DFT results

| crystal | symmetry | case | theory | remark | surface energy [J/m²] |
|---|---|---|---|---|---|
| La-Pd-Ga compound La$_{2}$PdGa | P4/mmm | (110) slab, 7.7 Å thick layer | DFT-LDA | doubtful: it includes the strain energy of another functional's geometry | 1.01 |
| LiAlSi2O6 | C2/c | (001) surface, 9.8 Å film | r2SCAN+D3(BJ) | - | 1.82 |